Al₅GaAg in P4/mmm, neutral Ag vacancy defect, 28-atom simulation cell by r²SCAN → mean outward relaxation of the nearest neighbours around the defect -0.084 Å, maximum atomic displacement in the host lattice 0.091 Å
Al₄NiLaGe₂ in R-3m, neutral La vacancy defect, 32-atom simulation cell by r²SCAN → mean outward relaxation of the nearest neighbours around the defect -0.019 Å, maximum atomic displacement in the host lattice 0.045 Å
CuPtTi₂ in P4/mmm, neutral Cu vacancy defect, 32-atom simulation cell by r²SCAN → mean outward relaxation of the nearest neighbours around the defect -0.028 Å, maximum atomic displacement in the host lattice 0.074 Å
Au7Ag2 in P-31m, neutral Au vacancy (next to 2 Ag and 10 Au), 27-atom cell by r²SCAN → mean outward relaxation of the nearest neighbours around the defect -0.057 Å, maximum atomic displacement in the host lattice 0.080 Å